Simulation summary

rev-vdW-DF2 predicts that N2H4 on Cp-precovered Ir(111) (1.9 Cp/nm²) (1.61 nm² cell) (remark: the layer has a lower arrangement that the search missed) has a net Bader charge on the adsorbate of 0.19 e, a work function change on adsorption of -0.11 eV and a highest harmonic wavenumber of the adsorbate of 3374 cm-1.
rev-vdW-DF2 predicts that OH adsorbed on Rh(111) precovered with 9.9 F per nm² (1.01 nm² cell) has a net Bader charge on the adsorbate of -0.25 e, a work function change on adsorption of -0.18 eV and a highest harmonic wavenumber of the adsorbate of 3004 cm-1.
rev-vdW-DF2 predicts that N2H4 adsorbed on Mo(110) precovered with 4.5 N(CH3)2 per nm² (1.12 nm² cell) (remark: the layer rearranges into a higher form than its reference, and a lower one may exist) has a net Bader charge on the adsorbate of -0.01 e, a work function change on adsorption of -0.19 eV and a highest harmonic wavenumber of the adsorbate of 3370 cm-1.